First-principles data

Formula & Symmetry & System & Functional & Remark & Result \\
\hline
diamond cubic silicon & - & Si-As pair (Si_i–As_Si), M_tot = 0 μ_B at q = +1, M_tot = 1 μ_B at q = 0 & HSE06 & it has rearranged away from the named sites; the carrier moves to other atoms on the way, and a lower barrier may exist; one vibration describes it poorly; such barriers missed their lab check, and real ones can be far lower & Marcus capture barrier (electron capture at charge +1) 0.16 eV \\
bixbyite indium oxide & Ia-3, cubic & O-site Se (Se_O), M_tot = 0 μ_B at q = +2, M_tot = 1 μ_B at q = +1 & HISS & one charge is never the lowest (negative U); the host also self-traps holes; from an extrapolated curve; such barriers missed their lab check, and real ones can be far lower & Marcus capture barrier (hole capture at charge +1) 0.06 eV \\
4H-silicon carbide & - & vacancy-N pair (V_C–N_C), hk configuration on C sites, total magnetic moment 1 μ_B for q = +2 and 0 μ_B for q = +1 & HISS & a lower electronic state was found; the pair isn't bound at some charges; other motions may carry the capture; the carrier changes its orbital on the way; such barriers missed their lab check, and real ones can be far lower & Marcus capture barrier (electron capture at charge +2) 0.36 eV \\
ZB gallium arsenide & - & H-O pair (H_i–O_As), net spin moment: 1 μB for charge +1, 0 μB for charge 0, metastable defect configuration for charge 0 & DD-r2SCAN & one charge is never the lowest (negative U); it has rearranged away from the named sites; one vibration describes it poorly; other motions may carry the capture; from an extrapolated curve; such barriers missed their lab check, and real ones can be far lower & Marcus capture barrier (electron capture at charge +1) 0.00 eV \\
monoclinic zirconia & - & Zr-site Sb (Sb_Zr), M_tot = 0 μ_B at q = +1, M_tot = 1 μ_B at q = 0 & DD-r2SCAN & one charge is never the lowest (negative U); such barriers missed their lab check, and real ones can be far lower & Marcus capture barrier (electron capture at charge +1) 0.03 eV \\
wurtzite GaN & P63mc & Be on Ga's site next to Sc on Ga's site, net spin 1 μB at charge 0 and 0 μB at charge -1 & r2SCAN & one charge would lose its carrier to a band; from an extrapolated curve; such barriers missed their lab check, and real ones can be far lower & Marcus capture barrier (electron capture at charge 0) 0.77 eV; classical capture barrier from the configuration-coordinate curves (hole capture at charge -1) 0.21 eV; Marcus capture barrier (hole capture at charge -1) 0.20 eV \\
beta-Ga2O3 & C2/m & N on O's site next to a vacancy of Ga, on the Ga site with 4 O neighbours at a mean 1.84 Å and the O site with 3 Ga neighbours at a mean 1.87 Å, net spin 1 μB at charge -1 and 0 μB at charge -2, in a metastable form at charge -2 & r2SCAN & one charge is never the lowest (negative U); a lower electronic state was found; the host also self-traps holes; such barriers missed their lab check, and real ones can be far lower & Marcus capture barrier (hole capture at charge -2) 0.36 eV \\